{"compound": "amorphous In-Ga-Zn oxide (In:Ga:Zn = 2:1:1)", "system": "O atom (bonded to 1 In and 3 Zn; 3.10 Å from the defect) at interstitial H (charge -1; as a hydroxyl; nearest metals Zn at 2.5 Å, Zn at 2.6 Å, In at 2.6 Å, In at 2.8 Å and Ga at 2.8 Å)", "method": "LAK on r2SCAN geometries", "remark": "such values missed their lab check; a learned potential made the glass; metals trap two of the electrons, and in HSE06 such forms are almost never as stable as charge +1; includes a lasting rearrangement of the glass; the sign means little, as η is near 1", "C_Q(¹⁷O) [MHz]": 1.35}
{"compound": "initially bare (10-10) surface of AlN after replacing 1.1 N per nm² with 3 F each", "system": "A = 0.93 nm² per surface cell", "method": "r2SCAN+rVV10", "N_broken (back bonds, per cell)": 0.0}
{"compound": "α-cristobalite SiO2(101) surface with 4.9 single silanol groups per nm²", "system": "C atom (in C2H7NSi; bonded to 3 H and N; one of 2 alike) of the adsorbed product of the step O-SiH(NMe2)2* + H → O-SiH(NMe2)* + HNMe2 (earlier: SiH(NMe2)3 binds at O-H and loses NMe2 as HNMe2), adsorbed at a surface density of 0.61 × 10¹⁴ per cm²", "method": "r2SCAN on r2SCAN+rVV10 geometries", "remark": "the product may have lower forms", "Q_Bader of C (ground state) [e]": 0.30, "Bader charge of C with the core hole (hole charge included) [e]": -0.78, "screening electrons gained by the adsorbate with the core hole (Bader count, which overstates charge transfer)": 0.09, "initial-state ΔBE(C 1s) range across like atoms (max − min) [eV]": 0.27}
{"compound": "isolated Ta atom on substrate-free 1H-WS2 single layer with a through-thickness S divacancy, one S atom missing from each face at the same lateral site", "method": "HSE06+rVV10 on r2SCAN+rVV10 geometries", "remark": "not checked against measurements", "through-sheet diffusion barrier from where the atom lands [eV]": 4.02}
{"compound": "a-Si3N4 surface bearing 4.3 NH2 groups and 4.3 NH groups per nm²", "system": "bis(ethylcyclopentadienyl)ruthenium adsorbed on a full inhibitor layer of acetic acid (bound by AcOH + NH2* → C2H3O2* + NH3; 4.3 per nm²), slab cell with a surface area of 1.16 nm²", "method": "r2SCAN+rVV10", "remark": "one patch of a glass that a learned potential made; the slab has a lower form", "shortest distance from the molecule's Ru to the surface's H [Å]": 2.82, "Ru height of the precursor above the pristine layer's top heavy atom [Å]": 0.8, "net Bader charge of the adsorbed molecule [e]": 0.04}
{"compound": "aqueous cleavage of the Si-H bond of SiH(SiH3)2-H (a cluster model of silicon) by two HF", "system": "3 extra explicit H2O, [preassociated etchant] = 1 M, associative mechanism", "method": "DLPNO-CCSD(T)/CBS//B3LYP-D4 plus ωB97M-V/SMD solvation", "remark": "this method missed its lab check; the change with temperature is unreliable", "common logarithm of the transition-state theory (TST) rate per bond per second with 1 molar pre-associated etchant at 80 °C": -4.7}
{"compound": "melt-quenched amorphous InGaZnO4 (quench rate 270 K/ps)", "system": "Ga atom (bonded to 5 O; to 4 O without the defect; 3.30 Å from the defect) at an O vacancy (charge 0; the missing O was bonded to 2 In, 1 Ga and 1 Zn; nearest metals Zn at 1.8 Å, In at 1.9 Å, In at 2.7 Å, Ga at 3.3 Å and Ga at 3.5 Å)", "method": "DFT-r2SCAN", "remark": "such values missed their lab check; a learned potential made the glass; includes a lasting rearrangement of the glass", "C_Q(⁷¹Ga) [MHz]": -5.5, "quadrupole asymmetry parameter η": 0.68}
{"compound": "Pca2₁ ZrO2 with 3.12% Ni on cation sites, compensated by vacancies on 1.56% of O sites", "system": "zero external stress, one Zr31NiO63 SQS supercell, one domain, index 1 for the long axis and 3 for the polar axis, pointing along P relative to fluorite", "method": "DFT-r2SCAN", "remark": "not checked against measurements", "piezoelectric charge constant d33 [pm/V]": -1.5, "piezoelectric charge constant d31 [pm/V]": -3.6, "piezoelectric charge constant d32 [pm/V]": -3.0, "piezoelectric charge constant d15 [pm/V]": -3.6, "piezoelectric charge constant d24 [pm/V]": 8.8, "d33,f of a substrate-clamped film along the c axis [pm/V]": -3.49}